| Formula | Symmetry | Method | Remark | Result |
|---|---|---|---|---|
| Ba5Bi2O2 | C2/m, No. 12 | HSE06 with spin–orbit coupling | - | undoped Seebeck coefficient at 600 K -251 uV/K; undoped Seebeck coefficient at 900 K -270 uV/K |
| GeO | Pmn2_1, No. 31 | r²SCAN with spin–orbit coupling | - | undoped Seebeck coefficient at 600 K -76 uV/K; undoped Seebeck coefficient at 900 K -60 uV/K |
| MgB2C2 | Cmce, No. 64 | r²SCAN with spin–orbit coupling | The undoped crystal's own electrons and holes change the coefficient by 10 μV/K or more up to 10¹⁸ per cm³ at 900 K, and the second set's often at heavier doping and lower temperature too. Those values hang on the gap, and on giving electrons and holes the same relaxation time. r2SCAN usually makes a gap too narrow. HSE06 gives these bands a gap of 1.85 eV | intrinsic Seebeck coefficient along the a axis at 600 K -121 uV/K; intrinsic Seebeck coefficient along the a axis at 900 K -59 uV/K; thermoelectric power of the undoped crystal parallel to the b axis at 600 K 350 uV/K; thermoelectric power of the undoped crystal parallel to the b axis at 900 K 252 uV/K; c-axis Seebeck coefficient α_c (undoped, T = 600 K) -1093 uV/K; c-axis Seebeck coefficient α_c (undoped, T = 900 K) -699 uV/K |
| marcasite-type RuAs2 | Pnnm | HSE06 with spin–orbit coupling | - | intrinsic Seebeck coefficient along the a axis at 600 K 238 uV/K; intrinsic Seebeck coefficient along the a axis at 900 K 111 uV/K; thermoelectric power of the undoped crystal parallel to the b axis at 600 K 660 uV/K; thermoelectric power of the undoped crystal parallel to the b axis at 900 K 460 uV/K; c-axis Seebeck coefficient α_c (undoped, T = 600 K) 120 uV/K; c-axis Seebeck coefficient α_c (undoped, T = 900 K) -9 uV/K |
| Ba4Bi2O | P2_1/m, No. 11 | HSE06 with spin–orbit coupling | - | undoped Seebeck coefficient at room temperature -437 uV/K; undoped Seebeck coefficient at 600 K -259 uV/K; undoped Seebeck coefficient at 900 K -178 uV/K |
| MgZn7O8 | P3m1, No. 156 | r²SCAN with spin–orbit coupling | - | intrinsic Seebeck coefficient along the a axis at 900 K -675 uV/K; c-axis Seebeck coefficient α_c (undoped, T = 900 K) -719 uV/K |
| WAlB MAB phase | - | r²SCAN with spin–orbit coupling | The undoped crystal's own electrons and holes change the coefficient by 10 μV/K or more up to 10²¹ per cm³ at 300 K, up to 10²¹ at 600 K and up to 10²¹ at 900 K, and the second set's often at heavier doping and lower temperature too. Those values, of which some even have their sign reversed, hang on the overlap, and on giving electrons and holes the same relaxation time. r2SCAN can close a real gap. HSE06 gives these bands no gap | intrinsic Seebeck coefficient along the a axis at room temperature -10 uV/K; intrinsic Seebeck coefficient along the a axis at 600 K -14 uV/K; intrinsic Seebeck coefficient along the a axis at 900 K -9 uV/K; thermoelectric power of the undoped crystal parallel to the b axis at room temperature -37 uV/K; thermoelectric power of the undoped crystal parallel to the b axis at 600 K -59 uV/K; thermoelectric power of the undoped crystal parallel to the b axis at 900 K -70 uV/K |
| Ca2Ir2Si | C2/c, No. 15 | HSE06 with spin–orbit coupling | - | Seebeck coefficient α without doping (third most conductive axis, T = 300 K) -8 uV/K; Seebeck coefficient α without doping (third most conductive axis, T = 600 K) -12 uV/K; Seebeck coefficient α without doping (third most conductive axis, T = 900 K) -13 uV/K |
| Ag9BS6 | P1 | HSE06 with spin–orbit coupling | - | Seebeck coefficient S of the undoped material in its most conductive direction at 900 K -568 uV/K; Seebeck coefficient α without doping (second most conductive axis, T = 900 K) -527 uV/K; Seebeck coefficient α without doping (third most conductive axis, T = 900 K) -546 uV/K |
| HgZn2Te3 | Cc, No. 9 | r²SCAN with spin–orbit coupling | The undoped crystal's own electrons and holes change the coefficient by 10 μV/K or more up to 10¹⁸ per cm³ at 900 K, and the second set's often at heavier doping and lower temperature too. Those values hang on the gap, and on giving electrons and holes the same relaxation time. r2SCAN usually makes a gap too narrow. HSE06 gives these bands a gap of 1.14 eV | Seebeck coefficient S of the undoped material in its most conductive direction at 600 K -428 uV/K; Seebeck coefficient S of the undoped material in its most conductive direction at 900 K -280 uV/K; Seebeck coefficient α without doping (second most conductive axis, T = 600 K) -448 uV/K; Seebeck coefficient α without doping (second most conductive axis, T = 900 K) -292 uV/K; Seebeck coefficient α without doping (third most conductive axis, T = 600 K) -418 uV/K; Seebeck coefficient α without doping (third most conductive axis, T = 900 K) -267 uV/K |
| luzonite-type In3GaAs4 | P-43m | HSE06 with spin–orbit coupling | - | undoped Seebeck coefficient at room temperature -654 uV/K; undoped Seebeck coefficient at 600 K -314 uV/K; undoped Seebeck coefficient at 900 K -203 uV/K |
| Ba2ZnSb2 | Ibam | r²SCAN with spin–orbit coupling | The undoped crystal's own electrons and holes change the coefficient by 10 μV/K or more up to 10¹⁹ per cm³ at 600 K and up to 10¹⁹ at 900 K, and the second set's often at heavier doping and lower temperature too. Those values hang on the gap, and on giving electrons and holes the same relaxation time. r2SCAN usually makes a gap too narrow. HSE06 gives these bands a gap of 0.58 eV | c-axis Seebeck coefficient α_c (undoped, T = 300 K) 252 uV/K; c-axis Seebeck coefficient α_c (undoped, T = 600 K) 177 uV/K; c-axis Seebeck coefficient α_c (undoped, T = 900 K) 124 uV/K |
| Bi2Te3 | C2/m, No. 12 | HSE06 with spin–orbit coupling | - | undoped Seebeck coefficient at room temperature -58 uV/K; undoped Seebeck coefficient at 600 K -53 uV/K; undoped Seebeck coefficient at 900 K -40 uV/K |
| Hg2CdSe3 | Cc, No. 9 | r²SCAN with spin–orbit coupling | The undoped crystal's own electrons and holes change the coefficient by 10 μV/K or more up to 10¹⁹ per cm³ at 300 K, up to 10²⁰ at 600 K and up to 10²⁰ at 900 K, and the second set's often at heavier doping and lower temperature too. Those values, of which some even have their sign reversed, hang on the gap, and on giving electrons and holes the same relaxation time. r2SCAN can close a real gap | undoped Seebeck coefficient at room temperature -70 uV/K; undoped Seebeck coefficient at 600 K -64 uV/K; undoped Seebeck coefficient at 900 K -58 uV/K |
| Na2Se2 | P63/mmc | r²SCAN with spin–orbit coupling | The undoped crystal's own electrons and holes change the coefficient by 10 μV/K or more up to 10¹⁸ per cm³ at 600 K and up to 10¹⁹ at 900 K, and the second set's often at heavier doping and lower temperature too. Those values, of which some even have their sign reversed, hang on the gap, and on giving electrons and holes the same relaxation time. r2SCAN usually makes a gap too narrow. HSE06 gives these bands a gap of 1.27 eV | undoped Seebeck coefficient at 600 K -358 uV/K; undoped Seebeck coefficient at 900 K -234 uV/K |
| AgTaS3 | Cmcm | r²SCAN with spin–orbit coupling | The undoped crystal's own electrons and holes change the coefficient by 10 μV/K or more up to 10¹⁹ per cm³ at 300 K, up to 10²⁰ at 600 K and up to 10²⁰ at 900 K, and the second set's often at heavier doping and lower temperature too. Those values hang on the gap, and on giving electrons and holes the same relaxation time. r2SCAN usually makes a gap too narrow. HSE06 gives these bands a gap of 0.41 eV | c-axis Seebeck coefficient α_c (undoped, T = 300 K) 85 uV/K; c-axis Seebeck coefficient α_c (undoped, T = 600 K) 80 uV/K; c-axis Seebeck coefficient α_c (undoped, T = 900 K) 80 uV/K |
| TeSe3O | P1, No. 1 | r²SCAN with spin–orbit coupling | The undoped crystal's own electrons and holes change the coefficient by 10 μV/K or more up to 10¹⁸ per cm³ at 900 K, and the second set's often at heavier doping and lower temperature too. Those values hang on the gap, and on giving electrons and holes the same relaxation time. r2SCAN usually makes a gap too narrow. HSE06 gives these bands a gap of 1.70 eV | undoped Seebeck coefficient at 600 K 334 uV/K; undoped Seebeck coefficient at 900 K 230 uV/K |
| OsSbTe | P2_1/c, No. 14 | r²SCAN with spin–orbit coupling | The undoped crystal's own electrons and holes change the coefficient by 10 μV/K or more up to 10¹⁹ per cm³ at 900 K, and the second set's often at heavier doping and lower temperature too. Those values hang on the gap, and on giving electrons and holes the same relaxation time. r2SCAN usually makes a gap too narrow. HSE06 gives these bands a gap of 1.34 eV | undoped Seebeck coefficient at 600 K 67 uV/K; undoped Seebeck coefficient at 900 K 48 uV/K |
| CaSnS2F | P4/nmm | r²SCAN with spin–orbit coupling | The undoped crystal's own electrons and holes change the coefficient by 10 μV/K or more up to 10²⁰ per cm³ at 300 K, up to 10²¹ at 600 K and up to 10²¹ at 900 K, and the second set's often at heavier doping and lower temperature too. Those values, of which some even have their sign reversed, hang on the overlap, and on giving electrons and holes the same relaxation time. r2SCAN can close a real gap | undoped Seebeck coefficient at room temperature -3 uV/K; undoped Seebeck coefficient at 600 K -6 uV/K; undoped Seebeck coefficient at 900 K -8 uV/K |
| LaBi5O9 | Cm | r²SCAN with spin–orbit coupling | - | Seebeck coefficient S of the undoped material in its most conductive direction at 900 K -142 uV/K; Seebeck coefficient α without doping (second most conductive axis, T = 900 K) -981 uV/K; Seebeck coefficient α without doping (third most conductive axis, T = 900 K) -882 uV/K |
| Ba2Ca2Sb2O | I4/mmm | HSE06 with spin–orbit coupling | - | intrinsic Seebeck coefficient along the a axis at 600 K -24 uV/K; intrinsic Seebeck coefficient along the a axis at 900 K -36 uV/K; c-axis Seebeck coefficient α_c (undoped, T = 600 K) -396 uV/K; c-axis Seebeck coefficient α_c (undoped, T = 900 K) -313 uV/K |
| SrZnAsF | P4/nmm, No. 129 | HSE06 with spin–orbit coupling | - | undoped Seebeck coefficient at 900 K -256 uV/K |
| CuSnSbSe3 | P2_1/m, No. 11 | HSE06 with spin–orbit coupling | - | Seebeck coefficient S of the undoped material in its most conductive direction at room temperature -470 uV/K; Seebeck coefficient S of the undoped material in its most conductive direction at 600 K 188 uV/K; Seebeck coefficient S of the undoped material in its most conductive direction at 900 K 127 uV/K; Seebeck coefficient α without doping (second most conductive axis, T = 300 K) 317 uV/K; Seebeck coefficient α without doping (second most conductive axis, T = 600 K) -248 uV/K; Seebeck coefficient α without doping (second most conductive axis, T = 900 K) -170 uV/K |
| rutile PtO2 | - | r²SCAN with spin–orbit coupling | The undoped crystal's own electrons and holes change the coefficient by 10 μV/K or more up to 10²¹ per cm³ at 300 K, up to 10²¹ at 600 K and up to 10²¹ at 900 K, and the second set's often at heavier doping and lower temperature too. Those values, of which some even have their sign reversed, hang on the overlap, and on giving electrons and holes the same relaxation time. r2SCAN can close a real gap. HSE06 gives these bands a gap of 0.74 eV | undoped Seebeck coefficient at room temperature -30 uV/K; undoped Seebeck coefficient at 600 K -45 uV/K; undoped Seebeck coefficient at 900 K -56 uV/K |
| Mg2HfZrN4 | P2/m, No. 10 | r²SCAN with spin–orbit coupling | - | undoped Seebeck coefficient at 900 K -405 uV/K |
| Cu2ZnSiSe4 | Pmn21 | r²SCAN with spin–orbit coupling | The undoped crystal's own electrons and holes change the coefficient by 10 μV/K or more up to 10¹⁸ per cm³ at 900 K, and the second set's often at heavier doping and lower temperature too. Those values hang on the gap, and on giving electrons and holes the same relaxation time. r2SCAN usually makes a gap too narrow. HSE06 gives these bands a gap of 1.64 eV | intrinsic Seebeck coefficient along the a axis at 600 K -374 uV/K; intrinsic Seebeck coefficient along the a axis at 900 K -297 uV/K; thermoelectric power of the undoped crystal parallel to the b axis at 600 K -691 uV/K; thermoelectric power of the undoped crystal parallel to the b axis at 900 K -476 uV/K; c-axis Seebeck coefficient α_c (undoped, T = 600 K) -651 uV/K; c-axis Seebeck coefficient α_c (undoped, T = 900 K) -428 uV/K |
| Ag2GeTe2S | Cmc2_1, No. 36 | HSE06 with spin–orbit coupling | - | intrinsic Seebeck coefficient along the a axis at 600 K -153 uV/K; intrinsic Seebeck coefficient along the a axis at 900 K -15 uV/K; thermoelectric power of the undoped crystal parallel to the b axis at 600 K -393 uV/K; thermoelectric power of the undoped crystal parallel to the b axis at 900 K -200 uV/K; c-axis Seebeck coefficient α_c (undoped, T = 600 K) -459 uV/K; c-axis Seebeck coefficient α_c (undoped, T = 900 K) -274 uV/K |
| Ca3Rh8B6 | Fmmm, No. 69 | r²SCAN with spin–orbit coupling | The undoped crystal's own electrons and holes change the coefficient by 10 μV/K or more up to 10²¹ per cm³ at 300 K, up to 10²¹ at 600 K and up to 10²¹ at 900 K, and the second set's often at heavier doping and lower temperature too. Those values, of which some even have their sign reversed, hang on the overlap, and on giving electrons and holes the same relaxation time. r2SCAN can close a real gap | c-axis Seebeck coefficient α_c (undoped, T = 300 K) 7 uV/K; c-axis Seebeck coefficient α_c (undoped, T = 600 K) 13 uV/K; c-axis Seebeck coefficient α_c (undoped, T = 900 K) 16 uV/K |
| CuAl3P2Se2 | P-4m2, No. 115 | HSE06 with spin–orbit coupling | - | intrinsic Seebeck coefficient along the a axis at 900 K -482 uV/K; c-axis Seebeck coefficient α_c (undoped, T = 900 K) -740 uV/K |
| Mg2TiTa2N6 | C2/m, No. 12 | r²SCAN with spin–orbit coupling | The undoped crystal's own electrons and holes change the coefficient by 10 μV/K or more up to 10¹⁸ per cm³ at 900 K, and the second set's often at heavier doping and lower temperature too. Those values hang on the gap, and on giving electrons and holes the same relaxation time. r2SCAN usually makes a gap too narrow. HSE06 gives these bands a gap of 1.65 eV | Seebeck coefficient S of the undoped material in its most conductive direction at 600 K -3 uV/K; Seebeck coefficient S of the undoped material in its most conductive direction at 900 K -18 uV/K; Seebeck coefficient α without doping (second most conductive axis, T = 600 K) 229 uV/K; Seebeck coefficient α without doping (second most conductive axis, T = 900 K) 109 uV/K; Seebeck coefficient α without doping (third most conductive axis, T = 600 K) -452 uV/K; Seebeck coefficient α without doping (third most conductive axis, T = 900 K) -214 uV/K |
| CsCu2Sc3Te6 | C2/m, No. 12 | HSE06 with spin–orbit coupling | - | undoped Seebeck coefficient at room temperature 265 uV/K; undoped Seebeck coefficient at 600 K 120 uV/K; undoped Seebeck coefficient at 900 K 68 uV/K |
| Cu2MoO4 | Fddd | r²SCAN with spin–orbit coupling | - | undoped Seebeck coefficient at 900 K 354 uV/K |